Task: estimate the r²SCAN result for BaZr(BO3)2 (R-3).
Answer: strongest IR peak position 1232 cm⁻¹, IR intensity of the most intense mode 7323 km/mol, total IR intensity 11362 km/mol and largest ωLO among the polar modes 1401 cm⁻¹

Task: estimate the r2SCAN+rVV10 and r2SCAN result for Ba2LaInS5 (Cmc21).
Answer: strongest IR peak position 186 cm⁻¹, IR intensity of the most intense mode 728 km/mol, total IR intensity 3619 km/mol and largest ωLO among the polar modes 351 cm⁻¹

Task: estimate the r²SCAN result for Ca2MgO3 (P-3m1).
Answer: strongest IR peak position 297 cm⁻¹, IR intensity of the most intense mode 2087 km/mol, total IR intensity 4092 km/mol and largest ωLO among the polar modes 613 cm⁻¹

Q: What does r2SCAN+rVV10 and r2SCAN give for BiTaF8 (P21/m)?
A: The strongest IR peak position is 544 cm⁻¹, the IR intensity of the most intense mode is 708 km/mol, the total IR intensity is 3551 km/mol and the largest ωLO among the polar modes is 727 cm⁻¹.

Task: estimate the r2SCAN+rVV10 and r2SCAN result for monoclinic GeP.
Answer: strongest IR peak position 359 cm⁻¹, IR intensity of the most intense mode 94.5 km/mol, total IR intensity 259 km/mol and largest ωLO among the polar modes 384 cm⁻¹

Q: What does r²SCAN give for K2Pd3S4 (Fddd)?
A: The strongest IR peak position is 294 cm⁻¹, the IR intensity of the most intense mode is 141 km/mol, the total IR intensity is 787 km/mol and the largest ωLO among the polar modes is 315 cm⁻¹.

Q: What does r²SCAN give for BaGa2TeO6 (C2/c)?
A: The strongest IR peak position is 331 cm⁻¹, the IR intensity of the most intense mode is 1397 km/mol, the total IR intensity is 6869 km/mol and the largest ωLO among the polar modes is 796 cm⁻¹.

Task: estimate the r2SCAN+U and HSE06 result for LiNbO3-type FeScO3.
Answer: strongest IR peak position 415 cm⁻¹, IR intensity of the most intense mode 1509 km/mol, total IR intensity 5708 km/mol and largest ωLO among the polar modes 713 cm⁻¹

Q: What does r2SCAN+rVV10 and HSE06 give for C4H4MnN8O2 (P21/c)?
A: The strongest IR peak position is 2142 cm⁻¹, the IR intensity of the most intense mode is 3893 km/mol, the total IR intensity is 10018 km/mol and the largest ωLO among the polar modes is 3245 cm⁻¹.

Task: estimate the r2SCAN and HSE06 result for BiCuF6 (R-3).
Answer: strongest IR peak position 422 cm⁻¹, IR intensity of the most intense mode 1805 km/mol, total IR intensity 3963 km/mol and largest ωLO among the polar modes 565 cm⁻¹

Task: estimate the r2SCAN and HSE06 result for Cs2TcF6 (P-3m1).
Answer: strongest IR peak position 546 cm⁻¹, IR intensity of the most intense mode 1128 km/mol, total IR intensity 1969 km/mol and largest ωLO among the polar modes 611 cm⁻¹

Q: What does r2SCAN+U and HSE06 give for MnWO3F2 (Cmcm)?
A: The strongest IR peak position is 657 cm⁻¹, the IR intensity of the most intense mode is 2137 km/mol, the total IR intensity is 5923 km/mol and the largest ωLO among the polar modes is 1026 cm⁻¹.

Q: What does r²SCAN give for Ba9Ge4O (I4/m)?
A: The strongest IR peak position is 224 cm⁻¹, the IR intensity of the most intense mode is 1838 km/mol, the total IR intensity is 6781 km/mol and the largest ωLO among the polar modes is 238 cm⁻¹.

Q: What does r2SCAN+U and HSE06 give for La2NiSnO6 (P21/c)?
A: The strongest IR peak position is 357 cm⁻¹, the IR intensity of the most intense mode is 1444 km/mol, the total IR intensity is 7965 km/mol and the largest ωLO among the polar modes is 642 cm⁻¹.

Q: What does r²SCAN give for monoclinic Sr2ScSbO6?
A: The strongest IR peak position is 624 cm⁻¹, the IR intensity of the most intense mode is 1084 km/mol, the total IR intensity is 9037 km/mol and the largest ωLO among the polar modes is 757 cm⁻¹.

Q: What does r2SCAN+U and HSE06 give for CaMn2O4 marokite?
A: The strongest IR peak position is 551 cm⁻¹, the IR intensity of the most intense mode is 1242 km/mol, the total IR intensity is 5733 km/mol and the largest ωLO among the polar modes is 774 cm⁻¹.